Within r²SCAN, Zn at the Rh/TaN coincidence phase boundary, (111) plane of Rh against the Ta-terminated (0001) plane of WC-type TaN (most stable site, one solute atom per 1.00 nm², matched at 16:13 surface cells, rotated by 13.9°, TaN strained by 1.5% and 1.5%) (remark: an idealized interface, with no sites tried inside the TaN) is found to have a shortest Zn-Rh distance from the solute of 2.64 Å, a Bader charge of the Zn solute of 0.49 e and a Voronoi atomic volume of segregated Zn of 14.1 Å^3.